ordered In1.5Ga0.5O3 in R-3
functional: r²SCAN+rVV10
net magnetization: 0.0 μB per atom

BiSbSnZn in R3m
functional: r²SCAN+rVV10
net magnetization: 0.0 μB per atom

ordered TlSe0.5S0.5 in Fmmm
functional: r2SCAN
net magnetization: 0.0 μB per atom

calcite-type BCrO3
functional: r2SCAN
net magnetization: 0.0 μB per atom

Hf2Te in C2/m
functional: vdW-DF-cx
net magnetization: 0.0 μB per atom

spinel MgTe4Y2
functional: r2SCAN
net magnetization: 0.0 μB per atom

N3OTi8 in Cmmm
functional: r2SCAN
net magnetization: 0.0 μB per atom

Hf4ZrC4 in C2/m
functional: r2SCAN
net magnetization: 0.0 μB per atom